Ga4BiAs3 (Amm2, no. 38) by r²SCAN+rVV10 → average linear thermal expansion coefficient at 300 K 6.6 ppm/°C, linear thermal expansivity α averaged over the range 300–1000 K 7.2 ppm/°C, coefficient of thermal expansion at 300 K in the full quasiharmonic approximation 6.8 ppm/°C, mean Gruneisen coefficient γ(300 K) 0.79, thermal pressure coefficient at 300 K 1.3 MPa/K, relative volume increase due to zero-point motion 0.36 % of volume
tungstic oxide (Cmcm, no. 63) by r²SCAN+SOC → undoped thermopower S at 900 K with relaxation time inversely proportional to the DOS -953 uV/K
PtP2S6 (R3, no. 146), absolute temperature 600 K by r²SCAN+rVV10 → median mean free path of heat-carrying phonons 59 nm, thermal-conductivity-weighted median phonon group velocity 3.1 km/s, τ_median of heat-conducting phonons 17 ps
SrNiF4 (Cmc21, no. 36) by r²SCAN+U → spontaneous polarization P_s 12.5 μC cm⁻², switching energy barrier ΔE (upper limit) 39.5 meV atom⁻¹, potential-well depth of the polar phase (upper limit) 39.5 meV atom⁻¹, ideal polarisation reversal field (upper limit) 57.9 MV/cm, E_nonpolar − E_polar 39.5 meV atom⁻¹
HfRuIrAl (F-43m, no. 216), holes by r²SCAN+SOC (remark: The undoped crystal's own electrons and holes change the coefficient by 10 μV/K or more up to 10¹⁹ per cm³ at 300 K, up to 10¹⁹ at 600 K and up to 10²⁰ at 900 K, and the second set's often at heavier doping and lower temperature too. Those values, of which some even have their sign reversed, hang on the gap, and on giving electrons and holes the same relaxation time. HSE06 gives these bands a gap of 0.49 eV) → maximum PF/τ at 300 K 3.7 ×10¹⁰ W/(m K² s), maximum PF/τ at 600 K 15 ×10¹⁰ W/(m K² s), maximum PF/τ at 900 K 35 ×10¹⁰ W/(m K² s)
ferroelectric tin hypothiodiphosphate by DFT (r2SCAN) → formation enthalpy -0.41 eV atom⁻¹
CrB-type vanadium monoboride, electrons by r²SCAN+SOC (remark: The undoped crystal's own electrons and holes change the coefficient by 10 μV/K or more up to 10²¹ per cm³ at 300 K, up to 10²¹ at 600 K and up to 10²¹ at 900 K, and the second set's often at heavier doping and lower temperature too. Those values hang on the overlap, and on giving electrons and holes the same relaxation time. r2SCAN can close a real gap. HSE06 gives these bands no gap) → Seebeck coefficient S at T = 900 K and doping concentration 1e+18 cm⁻³ -38 uV/K, Seebeck coefficient S at T = 900 K and doping concentration 1e+19 cm⁻³ -38 uV/K, Seebeck coefficient S at T = 900 K and doping concentration 1e+20 cm⁻³ -38 uV/K, Seebeck coefficient S at T = 900 K and doping concentration 1e+21 cm⁻³ -36 uV/K
C2H6MnO6P2 (P-1) by r²SCAN+rVV10 and HSE06 → vibrational frequency with the highest IR intensity 2890 cm⁻¹, highest infrared intensity among the vibrational modes 5199 km/mol, summed IR intensity ΣI_IR 12445 km/mol, ω_LO,max 3099 cm⁻¹